Computed values

formula  system  method  remark  0 K thermochemical threshold energy [eV]
gas-phase dissociative electron attachment e⁻ + Si(OMe)3(acac) → Si(OMe)3 + acac⁻  acac: acetylacetonato  r²SCAN-D4//ωB97X-D3(BJ)  not checked against measurements  1.49
electron-impact appearance of Cl⁺ from gaseous AlCl3(py), with neutral AlCl2(py) and 2 e⁻ as co-products  py: pyridine  CCSD(T)//ωB97X-D3(BJ)  not checked against measurements  18.26
gas-phase dissociative ionization e⁻ + SiF3(hmds) → SiF2(hmds) + F⁺ + 2 e⁻  hmds: bis(trimethylsilyl)amido  PBE0-D3(BJ)//ωB97X-D3(BJ)  not checked against measurements  24.20
gas-phase dissociative ionization e⁻ + AlMe2(OSiMe3) → AlMe2⁺ + OSiMe3 + 2 e⁻  -  CCSD(T)//ωB97X-D3(BJ)  not checked against measurements  12.17
gas-phase dissociative ionization e⁻ + LaCp2(SiH3) → LaCp(SiH3)⁺ (rearranged) + Cp + 2 e⁻  -  ωB97M-V//ωB97X-D3(BJ)  not checked against measurements  9.31
gas-phase dissociative ionization e⁻ + Hf(EtCp)(NMe2)2 → Hf(EtCp)(NMe2) + NMe2⁺ (rearranged) + 2 e⁻  -  B2GP-PLYP-D3(BJ)//ωB97X-D3(BJ)  not checked against measurements  9.85
the gas-phase dissociative electron attachment e⁻ + Sc(OH)(OEt)2 → Sc(OEt)2⁻ + OH  -  CCSD(T)//ωB97X-D3(BJ)  not checked against measurements  4.66
gas-phase dissociative ionization e⁻ + VH(vinyl)3 → V(vinyl)3⁺ (rearranged) + H + 2 e⁻  -  ωB97M-V//ωB97X-D3(BJ)  not checked against measurements  8.48
gas-phase dissociative electron attachment e⁻ + VO(OEt)3 → V(OEt)3⁻ + O  -  r²SCAN-D4//ωB97X-D3(BJ)  not checked against measurements  6.19
gas-phase dissociative electron attachment e⁻ + SiMe3(hfac) → SiMe2(hfac) + CH3⁻  hfac: hexafluoroacetylacetonato  r²SCAN-D4//ωB97X-D3(BJ)  not checked against measurements  1.32
gas-phase dissociative ionization e⁻ + Te(NH2)(NHtBu) → Te(NH2)⁺ + NHtBu + 2 e⁻  -  B2GP-PLYP-D3(BJ)//ωB97X-D3(BJ)  not checked against measurements; a ground state's spin is unsure  10.23
gas-phase ion-pair dissociation e⁻ + PH2(NiPr2) → PH(NiPr2)⁺ + H⁻ + e⁻  -  B2GP-PLYP-D3(BJ)//ωB97X-D3(BJ)  not checked against measurements  8.75